First-principles data

Compound & Space group & Case & Functional & Remark & Surface energy per unit area [J m-2] \\
\hline
TbNiAl2 & Cmcm & (001) surface, ending in Al over TbNi & r²SCAN & - & 1.84 \\
CsV2OS2 & P4/mmm & (001) surface, ending in half a plane of Cs over S & r²SCAN & The work function lies outside the usual range, so it may be wrong & 0.31 \\
ordered Ta$_{1.8}$Nb$_{0.2}$O$_{5}$ & I$\bar{4}$ & (100) surface plane, outermost layer a half-occupied layer of O, subsurface TaO & r²SCAN & - & 1.15 \\
Ba$_{2}$CaC$_{6}$O$_{6}$N$_{6}$ & R$\bar{3}$ & (01$\bar{1}$5) surface plane, outermost layer O, subsurface O and N & r²SCAN & - & 0.43 \\
GdFe$_{2}$Si$_{2}$ & I4/mmm & (101) surface plane, outermost layer a half-occupied layer of Gd, subsurface Fe & r²SCAN & - & 1.97 \\
CaS$_{3}$O$_{10}$ & P2$_{1}$/c & (10$\bar{1}$) surface plane, outermost layer a half-occupied layer of O, subsurface a half-occupied layer of O, O, S$_{3}$O$_{2}$, CaO$_{4}$, 2 O, CaO$_{4}$, S$_{3}$O$_{2}$, O and 2 O & r²SCAN & - & 0.27 \\
Ba$_{3}$Sn$_{2}$ & P4$_{3}$2$_{1}$2 & (102) surface plane, outermost layer Ba, subsurface Ba and 2 Ba & r²SCAN & - & 0.51 \\
NdAuIn & P$\bar{6}$2m & (10$\bar{1}$0) surface plane, outermost layer Nd, subsurface Au & r²SCAN & - & 1.21 \\
Pt$_{2}$Al & Pnma & (210) surface plane, outermost layer PtAl, subsurface Pt & r²SCAN & - & 1.67 \\
Nd$_{3}$Cu$_{4}$Ge$_{4}$ & Immm & (100) surface plane, outermost layer Nd$_{3}$Cu$_{4}$Ge$_{4}$, subsurface Nd$_{3}$Cu$_{4}$Ge$_{4}$ & r²SCAN & - & 1.53 \\
Co$_{5}$Sn$_{7}$ & I4mm & (110) surface plane, outermost layer a half-occupied layer of Sn, subsurface Sn & r²SCAN & - & 1.01 \\
Sc$_{2}$Fe$_{3}$Al & P6$_{3}$/mmc & (10$\bar{1}$0) surface plane, outermost layer Sc$_{2}$Fe, subsurface 2 Fe & r²SCAN & - & 1.87 \\
SrNi$_{2}$(AsO$_{4}$)$_{2}$ & R$\bar{3}$ & (01$\bar{1}$5) surface plane, outermost layer O, subsurface 2 O & r2SCAN+U & - & 0.78 \\
SO$_{3}$ & P2$_{1}$/c & (001) surface plane, outermost layer O, subsurface O and SO & r2SCAN+rVV10 & - & 0.12 \\
Cu$_{2}$HgSiSe$_{3}$S & Cm & (010) surface plane, outermost layer Cu, subsurface Se & r²SCAN & - & 0.46 \\
B2C2Er & P4/mbm & (100) surface plane, top layer half a plane of Er, then B & r²SCAN & - & 2.39 \\
ZrIn$_{3}$ & I4/mmm & (101) surface plane, outermost layer a half-occupied layer of In, subsurface In and Zr & r²SCAN & - & 1.08 \\
MgRuO$_{4}$ & P2/c & (001) surface plane, outermost layer a half-occupied layer of O, subsurface a half-occupied layer of O, O, MgRu, O, O, O and O & r²SCAN & - & 1.08 \\
Zr$_{5}$Ga$_{3}$ & P6$_{3}$/mcm & (10$\bar{1}$1) surface plane, outermost layer a half-occupied layer of Zr, subsurface Ga, Zr, ZrGa, Zr, Ga and 2 Zr & r²SCAN & - & 1.85 \\
GdCo$_{2}$Si$_{2}$ & I4/mmm & (101) surface plane, outermost layer Si, subsurface Co & r²SCAN & - & 2.19 \\
Tm$_{6}$ReO$_{12}$ & R$\bar{3}$ & (21$\bar{3}$4) surface plane, outermost layer Tm$_{6}$ReO$_{12}$, subsurface Tm$_{6}$ReO$_{12}$ & r²SCAN & - & 1.38 \\
wadsleyite (Mg$_{2}$SiO$_{4}$) & Imma & (010) surface plane, outermost layer a half-occupied layer of Mg, subsurface O & r²SCAN & - & 1.97 \\
Sc4Se3S & Cmmm & (110) surface, ending in half a plane of Se over 2 Sc & r²SCAN & - & 1.07 \\
EuGe$_{2}$ & Cmmm & (110) surface plane, outermost layer a half-occupied layer of Eu, subsurface Ge & r²SCAN & - & 0.74 \\